Simulation summary

According to HSE, Li interstitial migration in zinc blende SiGe (an ordered alloy, path: the lowest for long-range travel, charge +1) (remark: a rival form or path lies close; not checked against measurements) has a migration volume (positive if pressure raises the barrier) of 2.9 Å³, a slope of the migration barrier with tensile biaxial strain in the (001) plane of -20 meV/%, a slope of the migration barrier with tensile strain under uniaxial stress along [110] (minimum over orientations) of -20 meV/% and a slope of the migration barrier with tensile strain under uniaxial stress along [110] (maximum over orientations) of 1 meV/%.

At the HSE level, Zn migration by the interstitial mechanism in wurtzite GaN (P63mc) (path: the lowest for long-range travel within one plane, charge +2) (remark: a rival form or path lies close; not checked against measurements) shows a migration volume (positive if pressure raises the barrier) of 4.3 Å³, a slope of the migration barrier with tensile biaxial strain in the (001) plane of -57 meV/%, a slope of the migration barrier with tensile strain under uniaxial stress along [100] (minimum over orientations) of -58 meV/% and a slope of the migration barrier with tensile strain under uniaxial stress along [100] (maximum over orientations) of 36 meV/%.

At the r²SCAN level, Al interstitial migration in ZB InP (path: the lowest for long-range travel, charge +3) (remark: this method missed its lab check) shows a migration volume (positive if pressure raises the barrier) of -6.3 Å³, a slope of the migration barrier with tensile biaxial strain in the (001) plane (minimum over orientations) of -10 meV/%, a slope of the migration barrier with tensile biaxial strain in the (001) plane (maximum over orientations) of 42 meV/%, a slope of the migration barrier with tensile strain under uniaxial stress along [110] (minimum over orientations) of -19 meV/% and a slope of the migration barrier with tensile strain under uniaxial stress along [110] (maximum over orientations) of 37 meV/%.

According to r²SCAN, vacancy-assisted diffusion of substitutional Nb on Ru sites in hcp Ru (No. 194) (path: the lowest for long-range travel) (remark: a rival form or path lies close; the same calculation in PBEsol missed its lab check) has a migration volume (positive if pressure raises the barrier) of 3.0 Å³, a slope of the migration barrier with tensile biaxial strain in the (001) plane of -80 meV/%, a slope of the migration barrier with tensile strain under uniaxial stress along [100] (minimum over orientations) of -67 meV/% and a slope of the migration barrier with tensile strain under uniaxial stress along [100] (maximum over orientations) of 25 meV/%.

According to r²SCAN, Li interstitial migration in cubic C (No. 227) (path: the lowest for long-range travel, charge +1) (remark: this method missed its lab check) has a migration volume (positive if pressure raises the barrier) of 1.3 Å³, a slope of the migration barrier with tensile biaxial strain in the (001) plane of -64 meV/%, a slope of the migration barrier with tensile strain under uniaxial stress along [110] (minimum over orientations) of -95 meV/% and a slope of the migration barrier with tensile strain under uniaxial stress along [110] (maximum over orientations) of 32 meV/%.

At the GGA-PBEsol level, vacancy-assisted diffusion of substitutional Sn on Hf sites in monoclinic HfO₂ (No. 14) (path: the lowest for long-range travel along one line, charge -4) (remark: a rival form or path lies close; not checked against measurements) shows a migration volume (positive if pressure raises the barrier) of -0.3 Å³, a slope of the migration barrier with tensile biaxial strain in the (001) plane of -215 meV/% and a slope of the migration barrier with tensile strain under uniaxial stress along [100] of -112 meV/%.

According to r²SCAN, Mg interstitial migration in zincite (ZnO) (path: the lowest for long-range travel within one plane, charge +2) (remark: a rival form or path lies close; not checked against measurements) has a migration volume (positive if pressure raises the barrier) of 2.0 Å³, a slope of the migration barrier with tensile biaxial strain in the (001) plane of -4 meV/%, a slope of the migration barrier with tensile strain under uniaxial stress along [100] (minimum over orientations) of -16 meV/% and a slope of the migration barrier with tensile strain under uniaxial stress along [100] (maximum over orientations) of 16 meV/%.

According to GGA-PBEsol, Pt interstitial migration in β-Ga₂O₃ (No. 12) (path: the lowest for long-range travel along one line, charge +2) (remark: a rival form or path lies close; not checked against measurements) has a migration volume (positive if pressure raises the barrier) of -0.1 Å³, a slope of the migration barrier with tensile biaxial strain in the (001) plane of -31 meV/% and a slope of the migration barrier with tensile strain under uniaxial stress along [100] of 38 meV/%.